Calculated properties

With PBE, we obtain for orthorhombic ordered Hf0.5Zr0.5O2 (Pmmn) a mean electron mass of 0.99 electron masses.

With PBE, we obtain for Mg4ZnO5 (R-3m) (+1.5% biaxial strain in the (10-10) plane) a mean electron mass of 0.34 electron masses.

Calculations on orthorhombic Sc3TaO7 (C2221) (under biaxial strain of +2% in the (001) plane, other dimensions fixed) with PBE yield a mean electron mass of 1.40 electron masses.

Calculations on trigonal Cu2GaAlO4 (P-3m1) with LDA yield a mean electron mass of 0.55 electron masses.

Calculations on monoclinic ScTaO4 (scandium tantalate) (P21) (+1.5% biaxial strain parallel to (100)) with PBEsol yield a mean electron mass of 1.70 electron masses.

With r2SCAN, we obtain for cubic Cu3SbS4 (I-43m) a mean electron mass of 0.18 electron masses.

Calculations on cubic CsSnBr3 (Pm-3m) with PBEsol (remark: doubtful: the gap is so narrow that the bands may be inverted) yield a mean electron mass of 0.07 electron masses.

With PBE+D3(BJ), we obtain for MgCd3S2Se2 (Amm2) a mean electron mass of 0.13 electron masses.

With r2SCAN, we obtain for trigonal CdZn2Se3 (P3m1) a mean electron mass of 0.12 electron masses.

Calculations on monoclinic In3Ga3Al2N8 (Cm) (+1.5% biaxial strain parallel to (100)) with PBE yield a mean electron mass of 0.11 electron masses.

With rev-vdW-DF2, we obtain for monoclinic Mo4SSeTe6 (Pm) (+1.5% [010] uniaxial strain, lateral dimensions fixed) a mean electron mass of 0.61 electron masses.

With PBEsol, we obtain for Si7Ge (P-43m) (+2.4% biaxial strain in the (001) plane, other dimensions held) (remark: doubtful: the gap is so narrow that the bands may be inverted) a mean electron mass of 0.30 electron masses.

With PBE+U, we obtain for rhombohedral Pb2HfTiO6 (R3m) (remark: doubtful) a mean electron mass of 1.23 electron masses.

With PBEsol, we obtain for tetragonal Na2La2Si3O10 (I4/mmm) (-0.8% biaxial strain parallel to (001)) a mean electron mass of 0.66 electron masses.

Calculations on orthorhombic GeSi5 (Imm2) (applied [100]–[001] shear of +1.2%) with GFN1-xTB (tight binding) yield a mean electron mass of 0.35 electron masses.

With PBEsol, we obtain for MgPb2TeO6 (Fm-3m) a mean electron mass of 0.47 electron masses.